formula	case	theory	remark	result
conversion of surface-bound MoO₂I₂ and AlH₂ into surface-bound AlH₂I and MoO₂I on Mo(110)	-	harmonic transition-state theory on rev-vdW-DF2	this method missed its lab check on barriers; a bond is so stretched that an adsorbate may be little more than its pieces; no saddle, and the path may rise further	log10 k_b (s⁻¹ per site, unit coverages) at 300 °C 0.6
reaction Al(hfac)(CH3)2* → Al(CH3)2* + hfac* on Ru(0001)	hfac: hexafluoroacetylacetonate	harmonic transition-state theory on RPBE//rev-vdW-DF2	only an estimate, as no saddle converged; further bonds break past the saddle	log10 k_b (s⁻¹ per site, unit coverages) at 300 °C 9.3; log10 of the fraction of gas-phase collisions with the surface that lead to reaction at 300 °C -15.5
surface reaction SiH₂I₂(ads) → SiHI₂(ads) + H(ads) on C49-TiSi₂(021) with Si termination (lattice parameters a < c < b)	-	harmonic transition-state theory on RPBE//rev-vdW-DF2	the surface itself rearranges; it probably has a faster way to split; the saddle is mainly another motion than the bond's breaking; further bonds break past the saddle	log10 k_b (s⁻¹ per site, unit coverages) at 300 °C 5.5